Simulation summary

Compound  Case  Functional  Remark  Result
elementary step Ti(NH2)I2* → Ti(NH)I2* + H* at the N/Ti-terminated (100) surface of TiN  -  harmonic transition-state theory on r2SCAN+rVV10//rev-vdW-DF2  the same calculation in rev-vdW-DF2 missed its lab check on barriers  log10 of the forward rate constant in s⁻¹ (200 °C) 2.9; log10 of the forward rate constant in s⁻¹ (300 °C) 4.6; log10 of the forward rate constant in s⁻¹ (400 °C) 5.8; log10 of the backward rate constant in s⁻¹ (300 °C, per site at unit coverages) 5.8
*SiI2N(C(CH3)(NCH3))(CH3) → *SiIN(C(CH3)(NCH3))(CH3) + *I on δ-Ni2Si(100) (Ni-term., b < a < c)  -  harmonic transition-state theory on RPBE//rev-vdW-DF2  -  log10 of the forward rate constant in s⁻¹ (200 °C) 11.5; log10 of the forward rate constant in s⁻¹ (300 °C) 11.7; log10 of the forward rate constant in s⁻¹ (400 °C) 11.8
the reaction Ti(N(CH3)2)2Cl2* + Al(N(CH3)2)2* → Al(N(CH3)2)2Cl* + Ti(N(CH3)2)2Cl* on Al-terminated Al3Ti(110)  -  harmonic transition-state theory on RPBE//rev-vdW-DF2  -  log10 of the forward rate constant in s⁻¹ (200 °C, per site at unit coverages) 1.6; log10 of the forward rate constant in s⁻¹ (300 °C, per site at unit coverages) 3.6; log10 of the forward rate constant in s⁻¹ (400 °C, per site at unit coverages) 5.0; log10 of the backward rate constant in s⁻¹ (300 °C, per site at unit coverages) 0.0
reaction Ru(hfac)2(CO)2* → Ru(CF3C(O)CC(CF3)O)(hfac)(CO)2* + H* on Ru(0001)  hfac: hexafluoroacetylacetonate  harmonic transition-state theory on r2SCAN+rVV10//rev-vdW-DF2  the same calculation in rev-vdW-DF2 missed its lab check on barriers  log10 of the forward rate constant in s⁻¹ (200 °C) 1.6; log10 of the forward rate constant in s⁻¹ (300 °C) 3.7; log10 of the forward rate constant in s⁻¹ (400 °C) 5.1; log10 of the backward rate constant in s⁻¹ (300 °C, per site at unit coverages) -7.6; log10 of the reaction probability per collision from the gas (300 °C) 0.0
reaction Rh(cod)(Cp)* + O* → Rh(cyclo[CCHCHCHCH])(cod)* + OH* on Rh(211)  cod: 1,5-cyclooctadiene  harmonic transition-state theory on r2SCAN+rVV10//rev-vdW-DF2  the same calculation in rev-vdW-DF2 missed its lab check on barriers; the slab's lower magnetic state isn't used  log10 of the forward rate constant in s⁻¹ (200 °C, per site at unit coverages) 1.5; log10 of the forward rate constant in s⁻¹ (300 °C, per site at unit coverages) 3.7; log10 of the forward rate constant in s⁻¹ (400 °C, per site at unit coverages) 5.2; log10 of the backward rate constant in s⁻¹ (300 °C, per site at unit coverages) -8.3
reaction of adsorbed Ta(CH3CH(CH2)CH3)Br4 with adsorbed H to give adsorbed TaBr4 and CH3CH(CH3)CH3 on Al-terminated Al3Ta(110)  -  harmonic transition-state theory on rev-vdW-DF2  this method missed its lab check on barriers  log10 of the forward rate constant in s⁻¹ (200 °C, per site at unit coverages) 8.4; log10 of the forward rate constant in s⁻¹ (300 °C, per site at unit coverages) 9.3; log10 of the forward rate constant in s⁻¹ (400 °C, per site at unit coverages) 10.0; log10 of the backward rate constant in s⁻¹ (300 °C, per site at unit coverages) -7.0
elementary step SiHN(CH3)2* + * → SiN(CH3)2* + H* on CoSi2(111) with Si termination  -  harmonic transition-state theory on optB88-vdW//rev-vdW-DF2  the same calculation in rev-vdW-DF2 missed its lab check on barriers  log10 of the forward rate constant in s⁻¹ (200 °C) 6.5; log10 of the forward rate constant in s⁻¹ (300 °C) 7.7; log10 of the forward rate constant in s⁻¹ (400 °C) 8.5; log10 of the backward rate constant in s⁻¹ (300 °C, per site at unit coverages) 7.8
the reaction SiBr* → Br* + Si* on Si-terminated tetragonal MoSi2(112)  -  harmonic transition-state theory on rev-vdW-DF2  this method missed its lab check on barriers; the surface itself rearranges  log10 of the forward rate constant in s⁻¹ (200 °C) 9.9; log10 of the forward rate constant in s⁻¹ (300 °C) 10.3; log10 of the forward rate constant in s⁻¹ (400 °C) 10.6
the reaction cyclo[C(C)CCHCHCHCH]* → CCHCHCHCHCC* on Mo(110)  -  harmonic transition-state theory on r2SCAN+rVV10//rev-vdW-DF2  the same calculation in rev-vdW-DF2 missed its lab check on barriers  log10 of the forward rate constant in s⁻¹ (200 °C) 4.2; log10 of the forward rate constant in s⁻¹ (300 °C) 5.8; log10 of the forward rate constant in s⁻¹ (400 °C) 6.9; log10 of the backward rate constant in s⁻¹ (300 °C) -2.4
Mo(NH3)Br4* dissociation to MoBr4* + NH3* on β-Mo2N(001) (Mo/N termination)  -  harmonic transition-state theory on RPBE//rev-vdW-DF2  no saddle was found on the path  log10 of the forward rate constant in s⁻¹ (200 °C) 9.8; log10 of the forward rate constant in s⁻¹ (300 °C) 11.1; log10 of the forward rate constant in s⁻¹ (400 °C) 12.1
decomposition SiClI3* → SiI3* + Cl* over MnP-structured RhSi (011), Si termination, axes b < a < c  -  harmonic transition-state theory on RPBE//rev-vdW-DF2  the path may rise further; only an estimate, as no saddle converged; a reactant or product has no intact minimum; the reactant is unbound in this method, so this means little  log10 of the forward rate constant in s⁻¹ (200 °C) 12.2; log10 of the forward rate constant in s⁻¹ (300 °C) 12.2; log10 of the forward rate constant in s⁻¹ (400 °C) 12.3
dissociation step *Sc(C2H4)Br2 → *ScBr2 + *C2H4 on the (111) facet of Al3Sc terminated by both Al and Sc  -  harmonic transition-state theory on rev-vdW-DF2  this method missed its lab check on barriers  log10 of the forward rate constant in s⁻¹ (200 °C) 8.8; log10 of the forward rate constant in s⁻¹ (300 °C) 9.8; log10 of the forward rate constant in s⁻¹ (400 °C) 10.5; log10 of the backward rate constant in s⁻¹ (300 °C, per site at unit coverages) 10.2
elementary step cyclo[C(CHCH)CHCHCHCH]* + O* -> cyclo[C(CHC)CHCHCHCH]* + OH* on the Co(0001) surface  -  harmonic transition-state theory on rev-vdW-DF2  this method missed its lab check on barriers; close to its periodic image, so may depend on the cell's size  log10 of the forward rate constant in s⁻¹ (200 °C, per site at unit coverages) 0.8; log10 of the forward rate constant in s⁻¹ (300 °C, per site at unit coverages) 2.9; log10 of the forward rate constant in s⁻¹ (400 °C, per site at unit coverages) 4.5; log10 of the backward rate constant in s⁻¹ (300 °C, per site at unit coverages) 5.0
Nb(CH2)* → Nb* + CH2* on the Si-terminated (10-12) surface of NbSi2  -  harmonic transition-state theory on optB88-vdW//rev-vdW-DF2  the same calculation in rev-vdW-DF2 missed its lab check on barriers  log10 of the forward rate constant in s⁻¹ (200 °C) 5.2; log10 of the forward rate constant in s⁻¹ (300 °C) 6.6; log10 of the forward rate constant in s⁻¹ (400 °C) 7.5
elementary step CH3CHCH2* → CH3CHCH* + H* at the Co/Si-terminated (100) surface of CoSi  -  harmonic transition-state theory on rev-vdW-DF2  this method missed its lab check on barriers  log10 of the forward rate constant in s⁻¹ (200 °C) 3.2; log10 of the forward rate constant in s⁻¹ (300 °C) 4.8; log10 of the forward rate constant in s⁻¹ (400 °C) 6.0; log10 of the backward rate constant in s⁻¹ (300 °C, per site at unit coverages) 5.2; log10 of the reaction probability per collision from the gas (300 °C) -1.5
the reaction Si2Cl6* → 2 SiCl3* on Si-terminated TiSi(210) (axes b < c < a)  -  harmonic transition-state theory on RPBE//rev-vdW-DF2  DFT didn't follow the whole path; the reactant is unbound in this method, so this means little  log10 of the forward rate constant in s⁻¹ (200 °C) 5.4; log10 of the forward rate constant in s⁻¹ (300 °C) 6.7; log10 of the forward rate constant in s⁻¹ (400 °C) 7.6
elementary step CH3C(O)CC(CH3)O* + * → CH3CCC(CH3)O* + O* on RuAl(100) with Al termination  -  harmonic transition-state theory on optB88-vdW//rev-vdW-DF2  the same calculation in rev-vdW-DF2 missed its lab check on barriers  log10 of the forward rate constant in s⁻¹ (200 °C) 2.2; log10 of the forward rate constant in s⁻¹ (300 °C) 4.0; log10 of the forward rate constant in s⁻¹ (400 °C) 5.2; log10 of the backward rate constant in s⁻¹ (300 °C, per site at unit coverages) 5.1
AlH(CH3)2Br(ads) → AlH(CH3)2(ads) + Br(ads) on Al-terminated γ-TiAl(110)  -  harmonic transition-state theory on RPBE//rev-vdW-DF2  a bond is so stretched that an adsorbate may be little more than its pieces; the barrier may be far too high, as the path may not begin at the reactant's lowest pose; an earlier saddle may be higher  log10 of the forward rate constant in s⁻¹ (200 °C) 8.8; log10 of the forward rate constant in s⁻¹ (300 °C) 9.6; log10 of the forward rate constant in s⁻¹ (400 °C) 10.1
dissociation step *Al(CH3)3Cl → *Al(CH3)2Cl + *CH3 on the (110) facet of IrAl terminated by both Al and Ir  -  harmonic transition-state theory on r2SCAN+rVV10//rev-vdW-DF2  the same calculation in rev-vdW-DF2 missed its lab check on barriers  log10 of the forward rate constant in s⁻¹ (200 °C) 11.7; log10 of the forward rate constant in s⁻¹ (300 °C) 11.8; log10 of the forward rate constant in s⁻¹ (400 °C) 12.0; log10 of the backward rate constant in s⁻¹ (300 °C, per site at unit coverages) 2.2
elementary step CHCHCH* → C2H2* + CH* on θ-CuAl2(001) with Al termination  -  harmonic transition-state theory on optB88-vdW//rev-vdW-DF2  the same calculation in rev-vdW-DF2 missed its lab check on barriers; a much lower path may exist  log10 of the forward rate constant in s⁻¹ (200 °C) -3.5; log10 of the forward rate constant in s⁻¹ (300 °C) -0.6; log10 of the forward rate constant in s⁻¹ (400 °C) 1.4; log10 of the backward rate constant in s⁻¹ (300 °C, per site at unit coverages) -0.7
the reaction SiH(CH3)3* → Si(CH3)3* + H* on Cu(111)  -  harmonic transition-state theory on r2SCAN+rVV10//rev-vdW-DF2  the same calculation in rev-vdW-DF2 missed its lab check on barriers  log10 of the forward rate constant in s⁻¹ (200 °C) 10.5; log10 of the forward rate constant in s⁻¹ (300 °C) 10.8; log10 of the forward rate constant in s⁻¹ (400 °C) 10.9; log10 of the backward rate constant in s⁻¹ (300 °C, per site at unit coverages) 8.2; log10 of the reaction probability per collision from the gas (300 °C) 0.0
reaction Al(N(CH3)2)* → Al* + N(CH3)2* on Al/Rh-terminated RhAl(110)  -  harmonic transition-state theory on r2SCAN+rVV10//rev-vdW-DF2  the same calculation in rev-vdW-DF2 missed its lab check on barriers  log10 of the forward rate constant in s⁻¹ (200 °C) -1.6; log10 of the forward rate constant in s⁻¹ (300 °C) 0.7; log10 of the forward rate constant in s⁻¹ (400 °C) 2.3; log10 of the backward rate constant in s⁻¹ (300 °C, per site at unit coverages) 9.6
reaction Ir(MeCp)(chd)* + O* → Ir(cyclo[CH2CHCHCHCHCH])(MeCp)* + OH* on Ir(111) precovered with 7.4 O per nm²  1.61 nm² cell, chd: 1,3-cyclohexadiene  harmonic transition-state theory on rev-vdW-DF2  this method missed its lab check on clean surfaces' barriers; an adsorbed state may be short-lived; the barrier may be too high, as the path starts above the reactants' lowest state; may be too fast, as any rise to the separated fragments isn't counted  log10 of the forward rate constant in s⁻¹ (200 °C, per site at unit coverages) 5.3; log10 of the forward rate constant in s⁻¹ (300 °C, per site at unit coverages) 6.8; log10 of the forward rate constant in s⁻¹ (400 °C, per site at unit coverages) 7.8
step in which adsorbed MoI4 and adsorbed SiI3 react to give adsorbed MoI3 and adsorbed SiI4 on Si-terminated Mo5Si3(110)  -  harmonic transition-state theory on optB88-vdW//rev-vdW-DF2  the same calculation in rev-vdW-DF2 missed its lab check on barriers; close to its periodic image, so may depend on the cell's size; the saddle is only one stage's, and another may be higher; DFT didn't follow the whole path  log10 of the forward rate constant in s⁻¹ (200 °C, per site at unit coverages) -5.7; log10 of the forward rate constant in s⁻¹ (300 °C, per site at unit coverages) -2.4; log10 of the forward rate constant in s⁻¹ (400 °C, per site at unit coverages) -0.1; log10 of the backward rate constant in s⁻¹ (300 °C, per site at unit coverages) -18.6
the reaction RuH(PF3)2* → Ru(PF3)2* + H* on Ru/Si-terminated CsCl-type RuSi(110)  -  harmonic transition-state theory on r2SCAN+rVV10//rev-vdW-DF2  the same calculation in rev-vdW-DF2 missed its lab check on barriers  log10 of the forward rate constant in s⁻¹ (200 °C) 6.6; log10 of the forward rate constant in s⁻¹ (300 °C) 7.8; log10 of the forward rate constant in s⁻¹ (400 °C) 8.6; log10 of the backward rate constant in s⁻¹ (300 °C, per site at unit coverages) 9.9
H abstraction from adsorbed AlH3(N(CH3)3), giving AlH2(N(CH3)3)* + H*, on Ni(111)  -  harmonic transition-state theory on rev-vdW-DF2  this method missed its lab check on barriers; it probably has a faster way to split  log10 of the forward rate constant in s⁻¹ (200 °C) 13.0; log10 of the forward rate constant in s⁻¹ (300 °C) 13.1; log10 of the forward rate constant in s⁻¹ (400 °C) 13.1; log10 of the backward rate constant in s⁻¹ (300 °C, per site at unit coverages) 11.1; log10 of the reaction probability per collision from the gas (300 °C) 0.0
reaction SiBr2I* → SiBr2* + I* on Si-terminated ZrSi2(021) (axes c < a < b)  -  harmonic transition-state theory on rev-vdW-DF2  this method missed its lab check on barriers  log10 of the forward rate constant in s⁻¹ (200 °C) 12.1; log10 of the forward rate constant in s⁻¹ (300 °C) 12.1; log10 of the forward rate constant in s⁻¹ (400 °C) 12.1; log10 of the backward rate constant in s⁻¹ (300 °C, per site at unit coverages) 4.5
decomposition of surface-bound Zn(N(CH3)2) to an adsorbed zinc atom and adsorbed N(CH3)2 on the tungsten (110) surface  -  harmonic transition-state theory on optB88-vdW//rev-vdW-DF2  the same calculation in rev-vdW-DF2 missed its lab check on barriers  log10 of the forward rate constant in s⁻¹ (200 °C) 12.6; log10 of the forward rate constant in s⁻¹ (300 °C) 12.7; log10 of the forward rate constant in s⁻¹ (400 °C) 12.8; log10 of the backward rate constant in s⁻¹ (300 °C, per site at unit coverages) 8.5
CH3CH2CH3* dissociation to CH3CH2CH2* + H* on Si-terminated PtSi(011) (cell axes ordered b < a < c)  -  harmonic transition-state theory on optB88-vdW//rev-vdW-DF2  the same calculation in rev-vdW-DF2 missed its lab check on barriers  log10 of the forward rate constant in s⁻¹ (200 °C) -1.3; log10 of the forward rate constant in s⁻¹ (300 °C) 0.9; log10 of the forward rate constant in s⁻¹ (400 °C) 2.5; log10 of the backward rate constant in s⁻¹ (300 °C, per site at unit coverages) -7.1; log10 of the reaction probability per collision from the gas (300 °C) -10.8
the reaction AlClI3* → AlI3* + Cl* on Al/Ni-terminated NiAl(110)  -  harmonic transition-state theory on rev-vdW-DF2  this method missed its lab check on barriers; an adsorbate has partly split; no saddle was found on the path  log10 of the forward rate constant in s⁻¹ (200 °C) 5.8; log10 of the forward rate constant in s⁻¹ (300 °C) 7.2; log10 of the forward rate constant in s⁻¹ (400 °C) 8.2
elementary step SiFI* → SiI* + F* over the silicon-terminated (021) facet of C49-phase TiSi2 (axis convention a < c < b)  -  harmonic transition-state theory on RPBE//rev-vdW-DF2  -  log10 of the forward rate constant in s⁻¹ (200 °C) 4.7; log10 of the forward rate constant in s⁻¹ (300 °C) 6.1; log10 of the forward rate constant in s⁻¹ (400 °C) 7.1; log10 of the backward rate constant in s⁻¹ (300 °C, per site at unit coverages) 4.6
SiCH3* + H* → CH4* + Si* step on the Si-terminated (112) facet of tetragonal WSi2  -  harmonic transition-state theory on optB88-vdW//rev-vdW-DF2  the same calculation in rev-vdW-DF2 missed its lab check on barriers  log10 of the forward rate constant in s⁻¹ (200 °C, per site at unit coverages) -11.3; log10 of the forward rate constant in s⁻¹ (300 °C, per site at unit coverages) -7.0; log10 of the forward rate constant in s⁻¹ (400 °C, per site at unit coverages) -3.9; log10 of the backward rate constant in s⁻¹ (300 °C, per site at unit coverages) -5.3